Computed values

- Pm-3m YMg(100) on I-42d ZnSnAs2(100): r2SCAN+rVV10 with HSE06 band edges (remark: this method failed a lab check: a barrier's change between two metals on one substrate) electron barrier 0.270 eV, hole barrier 0.374 eV